Np2Rh3Ir3 in Pmmm by r2SCAN => density of states at the Fermi level with spin-orbit coupling 1.40 per eV per atom
Ba3Sc2WO9 in P-3m1 by r2SCAN => electron effective mass m_n* (density of states) 1.8 m0, effective density of states in the conduction band at room temperature 6e+19 per cm³, spacing of the two lowest CBs 0.06 eV, valence-band hole effective mass 2.3 m0, valence band DOS mass 2.9 m0, 300 K effective density of valence-band states N_V 1.2e+20 per cm³
La2Cu3Si5 in Ibam by r2SCAN => plasma frequency ω_p 3.96 eV, √⟨v_F²⟩ 6.35 ×10⁵ m/s, figure of merit ρ_0λ 21.4 ×10⁻¹⁶ Ω m², minimum plasma frequency 2.71 eV, ω_p,max 4.69 eV, resistivity × MFP along the best axis 16.6 ×10⁻¹⁶ Ω m²
TlIO2Cl2 in Cmcm by r²SCAN+rVV10 => calculated energy gap 1.54 eV
Ba3PbZr2O9 in P-3m1 by r2SCAN => formation energy per atom -3.04 eV/atom
K6PuO6 in R-3 by r²SCAN+U => mean atoms-in-molecules (AIM) charge on K 0.81 e, mean atoms-in-molecules (AIM) charge on Pu 2.60 e, mean atoms-in-molecules (AIM) charge on O -1.25 e
KV(CO3)2 in P-1 by HSE06 => calculated energy gap 3.22 eV
CaIr5P2 in Immm by r2SCAN => 450 nm reflectance 49 %, 550 nm reflectance 58 %, 633 nm reflectance 54 %, 650 nm reflectance 53 %
La2Bi4O9 in C2 by r2SCAN => shear modulus 30.4 GPa, Young's modulus (Y) 80.7 GPa, Poisson's ratio ν 0.33, mass density 8.25 g/cm^3, bulk modulus 75.4 GPa, universal elastic anisotropy index 0.47
CdIn4I6 in P4/mnc by r²SCAN+rVV10 shifted to the HSE06 gap => zero-frequency electronic refractive index 2.75, high-frequency relative permittivity 7.56, refractive index at 589 nm 3.20, birefringence in the long-wavelength limit 0.046, birefringence (λ = 589 nm) 0.176, E_onset (direct absorption, α = 1/μm) 2.17 eV
Hf3ZrC2S2 in P3m1 by r2SCAN => incompressibility 181 GPa
CsK2LiCl4 in Cmcm by HSE06 => calculated energy gap 6.47 eV
InHfSe2 in R3m by r²SCAN+rVV10 => width of the energy range where the principal components of Re ε differ in sign 0.17 eV, avg. Im ε_inter for λ from 800 to 2500 nm 17
BaCu(PO4)F in P212121 by r2SCAN => 300 K effective density of valence-band states N_V 5.1e+20 per cm³, splitting between the top valence band and the next same-spin band 0.00 eV, magnitude of the VBM offset between spin channels 0.47 eV
K2Zr(C2O4)3·2H2O in C2/c by r²SCAN+rVV10 shifted to the HSE06 gap => E_onset (direct absorption, α = 1/μm) 4.58 eV, calculated absorption threshold measured from the band-gap energy 0.15 eV, E_onset (direct absorption, α = 10/μm) 6.20 eV, α_direct at λ = 589 nm 0.00 per μm, maximum theoretical PV efficiency for a 0.5-micrometer-thick absorber (direct absorption only) 0.0 %
HgFePuO6 in P-31c by r²SCAN+U => magnetic moment at the Fe site 3.93 μ_B, magnetic moment at the Pu site 1.28 μ_B, magnetic moment at the O site 0.04 μ_B